First-principles data

HSE06 gives a neutral native Cd interstitial (Cd_i) in BiCd2AsO6 [Cmc21] (40-atom cell, from the pure elements) (remark: doubtful: it includes the strain energy of another functional's geometry) a defect formation energy of 3.33 eV.